{"compound": "chalcopyrite-type CuPN₂", "system": "+2.25% uniaxial strain parallel to [110]", "method": "SG4", "cell volume per atom [Å³ per atom]": 9.5}